Q: What does r2SCAN+U+rVV10 give for hexagonal copper(II) metasilicate [P-62m]?
A: The heat of formation is -2.12 eV atom⁻¹.

Q: What does r2SCAN meta-GGA give for NiZrWN4 [P-1]?
A: The heat of formation is -0.71 eV atom⁻¹.

Q: What does r2SCAN+rVV10 give for MgAlSb [P3]?
A: The heat of formation is -0.21 eV atom⁻¹.

Task: estimate the r2SCAN meta-GGA result for monoclinic SrV2O4Se2 [C2/m].
Answer: heat of formation -2.15 eV atom⁻¹

Q: What does r2SCAN+U give for monoclinic Ti2TaO6 [C2/m]?
A: The heat of formation is -3.21 eV atom⁻¹.

Q: What does r2SCAN meta-GGA give for tetragonal InZrN [P4/nmm]?
A: The heat of formation is -1.07 eV atom⁻¹.

Q: What does r2SCAN+rVV10 give for trigonal InAlSn3N4 [P3m1]?
A: The heat of formation is -0.18 eV atom⁻¹.

Task: estimate the r2SCAN meta-GGA result for Au4MoO4 [P2/c].
Answer: heat of formation -0.90 eV atom⁻¹